Computed values

formula, system, method, remark, result
As in place of Si at the interface of NiSi(010) on Si(001), 1.69×10¹⁴ per cm², r2SCAN meta-GGA, a nearly equal site gives another shift; an idealized interface; this method failed its lab check, "site energy when replacing silicon in the interior of NiSi, with the main interface site taken as zero 0.84 eV"
NiSi(010)/Si(001) interface with B substituted for Si, 1.69×10¹⁴ per cm², r2SCAN meta-GGA, an idealized interface; this method failed its lab check, "site energy when replacing silicon in the interior of NiSi, with the main interface site taken as zero 1.42 eV"
Be-on-Al or Be-on-Ga substitutional defect at the interface of Al0.25Ga0.75N on (0001) GaN, 2.85×10¹⁴ per cm², r2SCAN meta-GGA, -, "site energy when replacing gallium in the interior of GaN, with the main interface site taken as zero 0.00 eV; energy on the Ga site in the fifth atomic layer of GaN relative to the main interface site -0.01 eV; E_rel (replacing Ga, GaN atomic layer 3, ref. main interface site) 0.00 eV; site energy w.r.t. the main interface site (substituting for Ga, 1st GaN atomic layer) 0.00 eV; energy for Al-site substitution in the second Al0.25Ga0.75N atomic layer with respect to the main interfacial site 0.00 eV; site energy when replacing aluminum in the interior of Al0.25Ga0.75N, with the main interface site taken as zero 0.04 eV"
H as an interstitial at the interface of Pd(001) on GaAs(001), 1.56×10¹⁴ per cm², r2SCAN meta-GGA, an idealized interface; this method failed its lab check on Si and Ge, E_rel of an interstitial in the GaAs interior vs. the main interface site 2.17 eV; energy of an interstitial at the interface relative to the main interface site 0.00 eV; interstitial energy in the palladium interior with respect to the main interface site 0.18 eV
bismuth occupying Ge or Si lattice sites at the interface of Si0.75Ge0.25 on (110)-oriented silicon, 1.19×10¹⁴ per cm², r2SCAN meta-GGA, the alloy is an ordered stand-in, "energy on the substitutional site in the interior of Si relative to the main interface site 0.02 eV; E(Si site, 5th atomic layer of Si) − E(main interface site) 0.02 eV; dopant energy on the Si lattice site in the third Si atomic layer from the interface, relative to the primary interface site 0.01 eV; E_rel (substitutional, Si atomic layer 2, main interface site = 0) 0.02 eV; energy difference ΔE for Si-site substitution in the first Si atomic layer, measured from the main interface site 0.01 eV; energy for Ge-site substitution in the second Si0.75Ge0.25 atomic layer with respect to the main interfacial site 0.00 eV"
P in place of Si at the interface of IrSi(001) on Si(111), 1.3×10¹⁴ per cm², r2SCAN meta-GGA, the contact is strongly strained; an idealized interface; this method failed its lab check, "site energy when replacing silicon in the interior of IrSi, with the main interface site taken as zero 0.65 eV"
Mg in place of Ge or Si at the interface of Si0.5Ge0.5 on Ge(001), 1.55×10¹⁴ per cm², HSE06 hybrid DFT, the alloy is an ordered stand-in, "energy on the substitutional site in the interior of Ge relative to the main interface site -0.03 eV; dopant energy on the Ge lattice site in the third Ge atomic layer from the interface, relative to the primary interface site 0.00 eV; E_rel (substitutional, Ge atomic layer 2, main interface site = 0) 0.01 eV; site energy when replacing silicon in the interior of Si0.5Ge0.5, with the main interface site taken as zero 0.39 eV"
B substituting for Si at the type-B CoSi2(111)/Si(111) interface, 1.95×10¹⁴ per cm², r2SCAN meta-GGA, another sort of site lies lower; the contact is strongly strained; a lone dopant may differ; an idealized interface; this method failed its lab check, "energy on the substitutional site in the interior of Si relative to the main interface site 0.18 eV; energy change on moving the solute from the main interface site to a substitutional site in the 6th Si atomic layer 0.13 eV; dopant energy on the Si lattice site in the third Si atomic layer from the interface, relative to the primary interface site 0.00 eV; E_rel (substitutional, Si atomic layer 2, main interface site = 0) 0.13 eV; energy difference ΔE for Si-site substitution in the first Si atomic layer, measured from the main interface site 0.36 eV; site energy w.r.t. the main interface site (substituting for Si, 1st CoSi2 atomic layer) 0.41 eV"
interstitial chlorine atom at the interface of In0.5Ga0.5P grown on (001)-oriented GaAs, 1.56×10¹⁴ per cm², HSE06 hybrid DFT, -, E_rel of an interstitial in the GaAs interior vs. the main interface site 0.41 eV; energy of an interstitial at the interface relative to the main interface site 0.00 eV; E_rel of an interstitial in the In0.5Ga0.5P interior vs. the main interface site -0.07 eV
Ge/Si(111) heterojunction with Tl on an interfacial Ge or Si site, 1.95×10¹⁴ per cm², HSE06 hybrid DFT, -, "energy on the substitutional site in the interior of Si relative to the main interface site 0.37 eV; energy difference ΔE for Ge-site substitution in the first Ge atomic layer, measured from the main interface site 0.06 eV; E_rel (substitutional, Ge atomic layer 2, main interface site = 0) 0.00 eV; energy on the substitutional site in the interior of Ge relative to the main interface site -0.06 eV"
NiGe(010)/Ge(001) interface with Si substituted for Ge, 1.55×10¹⁴ per cm², r2SCAN meta-GGA, an idealized interface; this method failed its lab check, "site energy when replacing germanium in the interior of NiGe, with the main interface site taken as zero 0.01 eV"
In_Ge or In_Si substitutional defect at the C49-TiSi2(010)/Si0.5Ge0.5(001) interface, 1.62×10¹⁴ per cm², r2SCAN meta-GGA, a nearly equal site gives another shift; an idealized interface; this method failed its lab check, "substitutional site energy on the Si site in the first atomic layer of C49-TiSi2, relative to the main interface site 0.01 eV; substitutional impurity energy on the Si site in bulk C49-TiSi2, relative to the main interface site 1.34 eV"
N substituting for Si at the Si(110)/SiO2 interface (abrupt model), 1.59×10¹⁴ per cm², HSE06 hybrid DFT, another sort of site lies lower; energies inside the oxide are probably several eV too high; an idealized interface; this method failed its lab check, "energy on the substitutional site in the interior of Si relative to the main interface site 2.28 eV; energy difference ΔE for Si-site substitution in the first Si atomic layer, measured from the main interface site 0.00 eV; site energy when replacing silicon in the interior of SiO2, with the main interface site taken as zero 12.87 eV"
SiO2 layer on 4H-SiC(0001) with Si replaced by Al at the interface, 1.74×10¹⁴ per cm², HSE06 hybrid DFT, energies inside the insulator are largely the cost of charging the slab; an idealized interface; this method failed its lab check, "substitutional site energy on the Si site in the interior of 4H-SiC, relative to the main interface site 0.49 eV; E(Si site, 1st atomic layer of 4H-SiC) − E(main interface site) 0.00 eV"
C-on-As substitutional defect at the interface of In0.25Ga0.75As on (001)-oriented GaAs, 1.56×10¹⁴ per cm², HSE06 hybrid DFT, -, "site energy when replacing arsenic in the interior of GaAs, with the main interface site taken as zero 0.09 eV; energy for As-site substitution in the second GaAs atomic layer with respect to the main interfacial site 0.06 eV; site energy w.r.t. the main interface site (substituting for As, 1st In0.25Ga0.75As atomic layer) 0.00 eV; site energy when replacing arsenic in the interior of In0.25Ga0.75As, with the main interface site taken as zero -0.02 eV"
Co in place of Pt at the interface of PtSi(110) on Si(111), 1.3×10¹⁴ per cm², HSE06 hybrid DFT, an idealized interface; the same calculation in r2SCAN failed its lab check, "energy for Pt-site substitution in the second PtSi atomic layer with respect to the main interfacial site 0.00 eV; site energy when replacing platinum in the interior of PtSi, with the main interface site taken as zero -0.36 eV"